thermal ALD of Ru on Ru(0001) using Ru(TMM)(p-cymene) followed by N2O, doses: 10 Pa for 2 s then 100 Pa for 10 s, with 5 s purges, cymene: p-cymene, tmm: trimethylenemethane by a mean-field microkinetic model on RPBE//rev-vdW-DF2 (worse than guessing on published processes) (remark: this model missed its lab check; the model has no sink for the precursor's carbon, so any that stays limits growth; no growth of Ru; that may be false, as this functional puts deposition too far uphill) -> net Ru loading per cycle at T = 100 °C 0.00 atoms/nm², net Ru loading per cycle at T = 200 °C 0.00 atoms/nm², net Ru loading per cycle at T = 300 °C 0.00 atoms/nm², net Ru loading per cycle at T = 400 °C -0.013 atoms/nm²
RuSi growth by thermal ALD on CsCl-type RuSi(110) with Ru/Si termination (RuCl4 pulsed first, SiH2Cl2 second), doses: 10 Pa for 2 s then 100 Pa for 10 s, with 5 s purges by a mean-field microkinetic model on r²SCAN+rVV10//rev-vdW-DF2 (worse than guessing on published processes) (remark: this model missed its lab check; growth from the precursor alone may be false; some by-products' volatility is assumed; the precursor may be bound too weakly, as this method favours another spin; self-limited growth, off the film's composition; the amount may depend on the film's assumed reach; the outcome rests on a by-product's vapour pressure, which is very unsure) -> net Ru loading per cycle at T = 400 °C 25 atoms/nm², net Si loading per cycle at T = 400 °C 38 atoms/nm²